gaseous SiBr(NMe2)⁺, doublet, cation of: bromo(dimethylamido)silicon by ωB97X-D3(BJ) => interatomic distance d(Si-Br) 2.136 Å, interatomic distance d(Si-N) 1.642 Å, ∠Br–Si–N 122 degrees
transition state for gas-phase ligand exchange between SiBr4 and Si2H6 to give SiHBr3 and SiH3SiH2Br, singlet path by ωB97X-D3(BJ) => Si-Br distance (forming bond) 2.55 Å, Mayer bond order of the incipient Si···Br bond 0.56
gaseous SiBr(NMe2)3, name: bromotris(dimethylamino)silane by ωB97X-D3(BJ) => interatomic distance d(Si-Br) 2.266 Å, distance from central Si to ligand N 1.701 Å, min ∠Br-Si-N 106 degrees, largest Br–Si–N bond angle 107 degrees, smallest ∠(N–Si–N) 110 degrees, widest angle at silicon between two Si–N bonds 113 degrees
first transition state in the aqueous cleavage of the Si-Br bond of Si(SiH3)3-Br (a cluster model of silicon after a halogen's etch) by H3PO4, 3 further explicit waters, etchant at 1 mol/L, associative path; at this point: Si-O forms by B3LYP-D4/C-PCM => length of the Si–Br bond to the leaving group 2.479 Å, unsigned wavenumber of the imaginary mode 58 cm⁻¹, Si-O distance (forming bond) 2.216 Å, angle of the bond being formed to the leaving-group bond 176 degrees
the transition state of the gas-phase ligand exchange TaBr5 + SiH2Cl2 → TaBr4Cl + SiH2BrCl, singlet path by ωB97X-D3(BJ) => Si-Br distance (forming bond) 2.54 Å, Mayer bond order of the incipient Si···Br bond 0.61
intermediate in the aqueous cleavage of the Si-Br bond of SiH3-Br by water (helped by HF), 3 further explicit waters, etchant at 1 mol/L, associative path; at this point: adduct by B3LYP-D4/C-PCM => length of the Si–Br bond to the leaving group 2.712 Å, Si-O bond length (entering group) 1.856 Å, angle between the newly bound group and the leaving group at the reaction center 177 degrees
homogeneous gas-phase protolytic reaction between SiBr4 and N2H4 producing SiBr3NHNH2 and HBr by ωB97X-D3(BJ) => Si–Br bond distance (reacting bond, first reactant) 2.18 Å, BO_Mayer(Si–Br) of the reacting bond in reactant 1 1.26, Hirshfeld charge of Si in the first reactant 0.25 e, reacting H-N bond distance in reactant 2 1.02 Å, Mayer bond order of the reacting H-N bond in the second reactant 0.99
reactant-complex minimum on the gas-phase potential energy surface for MoO2Br2 + Si(OH)(OSiH3)3 → MoO2(OH)Br + SiBr(OSiH3)3, singlet; second reactant: a molecular model of a lone silanol; surface modeled: silica by ωB97X-D3(BJ) => silicon–bromine distance for the bond that the reaction forms 3.52 Å, Mayer bond order of the Si–Br bond formed in the reaction 0.00